[r2SCAN] Ag₂Y [P6/mmm]: modulus of rigidity = 19 GPa, Young's modulus of elasticity = 52 GPa
[r2SCAN] Au₉Y [P4/m]: modulus of rigidity = 18 GPa, Young's modulus of elasticity = 51 GPa
[PBE] perovskite CaCrO₃: modulus of rigidity = 93 GPa, Young's modulus of elasticity = 239 GPa
[r2SCAN] LiGdS2 [R-3m]: modulus of rigidity = 29 GPa, Young's modulus of elasticity = 72 GPa
[r2SCAN] BaHgSn [P6₃/mmc]: modulus of rigidity = 25 GPa, Young's modulus of elasticity = 61 GPa
[PBE] yttrium diselenide (YSe₂) [P4/nmm]: modulus of rigidity = 35 GPa, Young's modulus of elasticity = 91 GPa
[r2SCAN] antiperovskite InNSc₃ [Pm-3m]: modulus of rigidity = 89.2 GPa, Young's modulus of elasticity = 212 GPa
[r2SCAN] Eu2BeSi3 [Imm2]: modulus of rigidity = 60.9 GPa, Young's modulus of elasticity = 143 GPa
[PBE] LaRh₃ [R-3m]: modulus of rigidity = 35.4 GPa, Young's modulus of elasticity = 98 GPa
[PBE] L21 InPd₂Zr: modulus of rigidity = 33 GPa, Young's modulus of elasticity = 91 GPa
[PBE] KMo₂NaO₆ [Fm-3m]: modulus of rigidity = 111 GPa, Young's modulus of elasticity = 279 GPa
[r2SCAN] Pd4CuHg2Sn [Cmmm]: modulus of rigidity = 29 GPa, Young's modulus of elasticity = 82 GPa
[r2SCAN] Ga₄LiY [P-6m2]: modulus of rigidity = 55 GPa, Young's modulus of elasticity = 130 GPa
[r2SCAN] ε-Au₃In: modulus of rigidity = 13.7 GPa, Young's modulus of elasticity = 39.5 GPa
[r2SCAN+rVV10] F₃OPa [Cmcm]: modulus of rigidity = 28 GPa, Young's modulus of elasticity = 71 GPa
[r2SCAN] Ru₉Sn₄Ti₆ [I-4]: modulus of rigidity = 99 GPa, Young's modulus of elasticity = 256 GPa